We ran r²SCAN+rVV10 on Si in dilute solid solution in NiAs-type scandium monotelluride in P63/mmc (remark: it replaces Te; with a chemical potential of -2.6 eV for the replaced atom) and found that its enthalpy of solution from the pure element is -1.70 eV. We ran r²SCAN on Ir in dilute solid solution in Mn2CoSn in Imm2 (remark: it replaces Sn; with a chemical potential of 0.0 eV for the replaced atom) and found that its enthalpy of solution from the pure element is -1.23 eV. We ran r²SCAN on Pt in dilute solid solution in IrSn4 in P3121 (remark: it replaces Ir; with a chemical potential of -0.89 eV for the replaced atom) and found that its enthalpy of solution from the pure element is -1.07 eV. We ran r²SCAN on Ga in dilute solid solution in Nb3Si in I-4 (remark: it replaces Si; with a chemical potential of -1.97 eV for the replaced atom) and found that its enthalpy of solution from the pure element is -0.92 eV. When Ag in dilute solid solution in D0a Cu3Al is calculated with r²SCAN (remark: it replaces Cu; with a chemical potential of -0.07 eV for the replaced atom), the enthalpy of solution from the pure element is 0.58 eV. When a dilute Co solute in SrAu2Si2 in I4/mmm is calculated with r²SCAN (remark: it replaces Au; with a chemical potential of -0.38 eV for the replaced atom), the enthalpy of solution from the pure element is 0.16 eV. We ran r²SCAN on a dilute Sn solute in CaIrZn3 in P4/nmm (remark: it replaces Zn; with a chemical potential of -0.19 eV for the replaced atom) and found that its enthalpy of solution from the pure element is -0.21 eV. When Ta in dilute solid solution in rocksalt yttrium arsenide in Fm-3m is calculated with r²SCAN (remark: it replaces Y; with a chemical potential of -3.63 eV for the replaced atom), the enthalpy of solution from the pure element is -0.03 eV. We ran r²SCAN on Si in dilute solid solution in silver in Fm-3m (remark: it replaces Ag) and found that its enthalpy of solution from the pure element is 0.83 eV, its ΔH_sol at saturation is 0.83 eV, its ΔV is -2.7 Å³ per solute atom and its strongest solute–vacancy binding energy among neighboring sites is 0.11 eV. We ran r²SCAN on W in dilute solid solution in Ti2AlC MAX phase in P63/mmc (remark: it replaces Ti; with a chemical potential of -0.66 eV for the replaced atom) and found that its enthalpy of solution from the pure element is 0.15 eV. When a dilute Hf solute in FePd2Se2 in Ibam is calculated with r²SCAN (remark: it replaces Pd; with a chemical potential of -0.15 eV for the replaced atom), the enthalpy of solution from the pure element is -2.31 eV. We ran r²SCAN on Mo in dilute solid solution in gold in Fm-3m (remark: it replaces Au) and found that its enthalpy of solution from the pure element is 1.28 eV, its ΔH_sol at saturation is 1.28 eV, its ΔV is -0.1 Å³ per solute atom, its solute magnetic moment is 2.3 μ_B and its strongest solute–vacancy binding energy among neighboring sites is -0.16 eV. We ran r²SCAN on a dilute O substitutional on N in ScTi2N3 in Immm (remark: with a chemical potential of -2.92 eV for the replaced atom) and found that its enthalpy of solution from the pure element is -4.87 eV. When As in dilute solid solution in Mn2Ge in P63/mmc is calculated with r²SCAN (remark: it replaces Ge; with a chemical potential of -0.36 eV for the replaced atom), the enthalpy of solution from the pure element is -0.44 eV. We ran r²SCAN+rVV10 on a dilute Mn solute in Cu2HgSnTe4 in I-42m (remark: it replaces Hg; with a chemical potential of -0.25 eV for the replaced atom) and found that its enthalpy of solution from the pure element is -0.88 eV. We ran r²SCAN on Ca in dilute solid solution in Y5Sn3 in P63/mcm (remark: it replaces Y; with a chemical potential of -0.72 eV for the replaced atom) and found that its enthalpy of solution from the pure element is -0.50 eV.